When CsMnAcBr6 [P-31c] is calculated with r2SCAN+U+rVV10, the closest Mn–Br contact distance is 2.71 Å, the closest Ac–Br contact distance is 3.03 Å and the closest Cs–Br contact distance is 3.55 Å.
We ran DFT (r2SCAN) on Co2FeSe4 [C2/m] and found that its crystal density is 6.67 g cm⁻³.
When Cs4OBrF [P21/m] is calculated with r2SCAN+rVV10, the electron DOS mass mde is 0.44 m_0, the NC (300 K) is 7.4e+18 cm^-3, the ΔE to next CB is 1.22 eV, the hole effective mass mh* is 14 m_0, the density-of-states mass md* for holes is 18 m_0 and the NV (300 K) is 1.9e+21 cm^-3.
When MoZn6 [Fm-3m] is calculated with DFT (r2SCAN), the second-order elastic constant C11 is 147 GPa, the second-order elastic constant C12 is 89.4 GPa and the second-order elastic constant C44 is 76.2 GPa.